Calculated properties

[r2SCAN meta-GGA] amorphous InGaZnO4, O atom (bonded to 4 Zn; 2.90 Å from the defect) at an O vacancy holding two H (charge 0; as two H on metals; the missing O was bonded to 3 In and 1 Zn; nearest metals In at 2.1 Å, In at 2.3 Å, Zn at 2.3 Å, In at 2.4 Å and Zn at 2.9 Å) (remark: not checked against measurements; a learned potential made the glass; includes a lasting rearrangement of the glass; with the core hole its sign may differ): ΔEB(O 1s, initial state) with respect to the pristine-film O average = 0.12 eV, initial-state chemical shift of the O 1s XPS binding energy from the same atom's defect-free value = 0.12 eV
[rev-vdW-DF2] Si(111) covered with hydrogen except at the reacting site, band of the wag of PH2 bonded to Si (one mode per cell) at the reacting site after the step PH3(g) → PH2* + H* (at two neighbouring top atoms (bare Si and bare Si)), 1.2 nm² cell (remark: the product may have lower forms): ν̃_harm = 625 1/cm
[r2SCAN meta-GGA] Si at the Σ11 (113)[1-10] symmetric tilt grain boundary in bcc Mo, substituting for Mo, 1.01 solute atoms per nm²: shortest Si–Mo interatomic distance = 2.49 angstrom, q_Bader(Si solute) = -0.64 e, dilation normal to the GB plane relative to the clean GB = -0.04 angstrom
[r²SCAN ΔSCF on r²SCAN+rVV10 geometries] bare α-Al2O3 (0001) substrate, C atom (in C2H3O2; bonded to 2 O and C) of reacted acetic acid (split into C2H3O2 (on Al) and H (on O)), coverage 0.73 per nm² (remark: other products may be lower; less sure, as electrons probably drifted into a level that the hole pulls down): C 1s binding energy (referenced to the vacuum level of the adsorbate-free surface, calibrated to one measured line) = 294.02 eV
[DFT (PBEsol)] 4H-silicon carbide, substitutional Zr impurity at the C site (ZrC), 4H polytype, quasi-cubic (k) C site, charge +2, Zr relaxed off the site (remark: from a small supercell, whose images affect the defect strongly): interatomic distance between Zr and the closest of the silicon atoms neighboring it or its unrelaxed position = 2.34 angstrom, Zr–Si bond-stretching force constant (closest Si atom among the neighbours of Zr and of its original site) = 16.8 eV/Å², interatomic distance between Zr and the closest of the carbon atoms neighboring it or its unrelaxed position = 2.35 angstrom, Zr–C bond-stretching force constant (closest C atom among the neighbours of Zr and of its original site) = 6.9 eV/Å², interatomic distance from Zr to its 2nd nearest Si among the neighbours of Zr and of its original site = 2.36 angstrom, Zr–Si bond-stretching force constant k (2nd closest Si among the neighbours of Zr and of its original site) = 13.3 eV/Å²
[r²SCAN+rVV10] a-SiC:H with 42 at.% H (modeled as Si40C44H60), reaction Si-Si + H2O → Si-OH + H-Si of one molecule with one Si-Si bond, at one 2.31 Å bond picked as typical, with the attacked Si bonded to 1 H, 2 C and 1 Si, and the leaving Si to 2 C and 2 Si at angles of 103°, 113° and 114° to the bond (remark: barely checked against measurements; the glass is a bond-switching model; other bonds change too; probably about 0.2 eV too low, to judge by coupled cluster on molecules): transition state energy ETS (referenced to the free gas and pristine glass) = 2.33 eV, ETS − E(lowest state of the molecule beside the bond) = 2.61 eV
[a collision-limit estimate on CCSD(T)//PBE0-D3(BJ)] gas-phase reaction Ge(NMe2)3 → Ge(NMe2)2 + NMe2 (remark: not checked against measurements): log₁₀ of the upper-bound high-pressure-limit rate coefficient in s⁻¹ at 200 °C = 8.3, log₁₀ of the upper-bound high-pressure-limit rate coefficient in s⁻¹ at 300 °C = 10.2, log₁₀ of the upper-bound high-pressure-limit rate coefficient in s⁻¹ at 400 °C = 11.5
[ωB97M-V//r²SCAN+rVV10] (-111) surface of β-ZrF4, ligand transfer F* + Si(CH3)4 → CH3* + SiF(CH3)3, which hands CH3 to a top Zr atom (originally bonded to 6 F), 1.80 nm² cell (remark: r2SCAN+rVV10 missed its lab check on barriers): forward activation barrier starting from the adsorbed reactant = 1.89 eV, apparent activation barrier relative to the separated reactants = 1.38 eV, reverse reaction barrier with the products still adsorbed = 1.45 eV, overall activation barrier including product desorption (maximum energy increase from any state to a subsequent one) = 1.89 eV
[r2SCAN meta-GGA] β-silicon nitride (space group #176), Hf-O pair (Hf(Si)–O(i)), charge -2, C1 but nearly Cs symmetry: O-Si bond distance at the defect site = 1.623 angstrom, total spin moment m_spin = 0 μB
[RPBE//r²SCAN+rVV10] aminated monoclinic HfO2(001), with 3.8 bridging NH2 and 3.8 bridging OH per nm², reaction N-H* + HfCl4 → N-HfCl3* + HCl (first ligand exchange), 1.06 nm² cell (remark: not checked against measurements): binding energy before reaction (negative if bound) = -0.30 eV, reaction energy for the lowest-energy site found, between separated reactants and separated products = 0.60 eV
[rev-vdW-DF2] van der Waals heterostructure of monolayer PtSe2 on polar monolayer Ga2S3 (α-In2Se3 structure), 1×1 on 1×1 cells, the polar layer strained to fit, as the polar layer's dipole switches from away from PtSe2 to toward it (remark: not checked against measurements): change in total energy per unit area = 2.43 meV Å⁻², change in the vacuum electrostatic potential offset V_top − V_bottom = 2.399 V, atom-averaged electrostatic potential shift, PtSe2 minus polar layer = 1.084 V
[rev-vdW-DF2] Al(C2H5)3 on Al/Ni-terminated NiAl(110) (remark: this method missed its lab check on binding energies): adsorption Gibbs free energy ΔG_ads(T, p) at T = 200 °C and p = 10 Pa, harmonic approximation = 0.24 eV, adsorption Gibbs free energy ΔG_ads(T, p) at T = 300 °C and p = 10 Pa, harmonic approximation = 0.53 eV, adsorption Gibbs free energy ΔG_ads(T, p) at T = 400 °C and p = 10 Pa, harmonic approximation = 0.82 eV
[r²SCAN+rVV10] magnesium-doped Hf0.5Zr0.5O2, monoclinic P21/c polymorph, 6.25% cation-site substitution, 3.12% of O sites vacant as compensation, clamped to the polar phase's (001) plane at -2% biaxial strain, in its own lowest orientation, one quasi-random Hf15Zr15Mg2O62 cell: volumetric mass density = 7.858 g/cm^3, effective phonon frequency of the polar modes = 360 1/cm
[ωB97X-D3(BJ)] gaseous AlMe3, name: trimethylaluminium (TMA): r(Al-C) (center to ligand) = 1.955 angstrom, smallest C–Al–C valence angle = 118 deg, θ_max(C–Al–C) = 122 deg
[optB88-vdW//rev-vdW-DF2] reaction CH2CH* + O* → C2H2* + OH* on the Ru(10-11) surface (remark: not checked against measurements): reaction energy E_rxn, non-interacting separate adsorbates = -0.01 eV
[r²SCAN-D4//ωB97X-D3(BJ)] gaseous SnFI, name: fluoroiodotin (remark: not checked against measurements; probably a little low, as the bonds to iodine come out too short): electron affinity (vertical) = 1.37 eV, VDE of the anion = 1.65 eV
[PBEsol ΔSCF on r²SCAN+rVV10 geometries] amorphous SiO2 with 4.1 OH per nm², Hf atom (bonded to 4 Br, and to 2 O of the surface) of intact adsorbed HfBr4, coverage 0.69 per nm² (remark: not checked against measurements; one small patch, and a learned potential made the glass; the surface is metastable, as it has a lower form; less sure for a transition metal in a compound): hafnium 4f7/2 core-electron binding energy shift (ΔCEBE) from Hf bonded to 4 Br in gaseous HfBr4 = -1.05 eV
[r2SCAN meta-GGA] cubic copper (space group #225), in compression along [100], other stresses relaxed: compressive Cauchy stress at a compressive strain of 8% = 3.68 GPa, compressive Cauchy stress at a compressive strain of 8.3% = 3.69 GPa, compressive Cauchy stress at a compressive strain of 8.6% = 3.70 GPa, compressive Cauchy stress at a compressive strain of 10% = 3.60 GPa, compressive Cauchy stress at a compressive strain of 12% = 3.13 GPa
[r²SCAN-D4/SMD//B3LYP-D4] the aqueous cleavage of the Ge-Ge bond of GeH(GeH3)2-GeH3 (a cluster model of germanium) by HF2⁻, 3 further explicit waters, etchant at 1 mol/L, direct path with no adduct (remark: this method missed its lab check; the change with temperature is unreliable; ωB97M-V's barriers for Ge and SiGe are far above those from measured etch rates): log10 k (Eyring, per bond, k in s⁻¹, 80 °C, 1 M etchant) = -11.7
[rev-vdW-DF2//r²SCAN+rVV10] clean W(110), reaction [C4H10O3P]H* + Hf(OtBu)4 → [C4H10O3P]Hf(OtBu)3* + tBuOH (Hf(OtBu)4 = tetrakis(tert-butoxo)hafnium) at a full inhibitor layer of butylphosphonic acid (bound by BuPO3H2 → PC4H10O3* + ½ H2; 5.4 per nm²), less one molecule per cell,, 1.48 nm² cell (remark: not checked against measurements; a product has no bond to the surface, and might desorb; the reference layer relaxed to a lower form): reaction energy with the products still adsorbed, referenced to the separated reactants = -0.41 eV, reaction energy from the separated reactants to the separated products = 0.22 eV
[ωB97M-V/C-PCM//B3LYP-D4 with no outer waters and a literature proton hydration energy] the aqueous equilibrium [Bi(H2O)8]³⁺ ⇌ [Bi(OH)(H2O)5]²⁺ + 2 H2O + H⁺ (remark: the same calculation in ωB97M-V/SMD missed its lab check): acidity constant pK_a at 25 °C = -6.8
[ωB97M-V/SMD//B3LYP-D4] the aqueous cleavage of the Si-O bond of Si(OSiH3)(OH)2-OH (a cluster model of SiO2) by HF with H3O⁺, 3 further explicit waters, etchant at 1 mol/L, its parts already together, an alternative to the lowest path found, associative path (remark: this method missed its lab check): largest free energy barrier at 25 °C measured from the reactants or any preceding minimum = 66.2 kJ mol⁻¹
[r2SCAN meta-GGA] a-In–Ga–Zn–O with cation ratio In:Ga:Zn = 3:1:2, In atom (bonded to 5 O; 2.85 Å from the defect) at interstitial H (charge +1; as a hydroxyl; nearest metals Zn at 2.3 Å, Ga at 2.4 Å, Zn at 2.7 Å, In at 2.8 Å and Ga at 2.9 Å) (remark: not checked against measurements; a learned potential made the glass; without the cell's charged background, about 0.2 eV higher per unit of positive charge; with the core hole its sign may differ): ΔEB(In 1s, initial state) with respect to the pristine-film In average = 0.12 eV, initial-state chemical shift of the In 1s XPS binding energy from the same atom's defect-free value = 0.02 eV
[CCSD(T)//ωB97X-D3(BJ)] gas-phase dissociative ionization e⁻ + Hf(NMe2)(OH) → Hf(OH)⁺ + NMe2 + 2 e⁻ (remark: not checked against measurements): thermochemical threshold at 0 K = 10.48 eV